tetragonal BaCaTiO4 [I-4, tetragonal] | r2SCAN | ρ 3.82 g cm⁻³ | decomposition energy ΔEd (compound minus competing phases) 215 meV/atom | atomisation energy per atom 6.01 eV atom⁻¹
orthorhombic BeB2C2 [Pmmn, orthorhombic] | r2SCAN+rVV10 | magnetization M 0.00 μ_B/atom
hexagonal lithium borocarbide [P-6m2, hexagonal] | PBE | ρ 2.13 g cm⁻³ | decomposition energy ΔEd (compound minus competing phases) 16 meV/atom | atomisation energy per atom 5.61 eV atom⁻¹ | total density of states (TDOS) at EF 0.04 per eV per atom
triclinic Cd2Al2Te5 [P1, triclinic] | r2SCAN | computed band gap 2.04 eV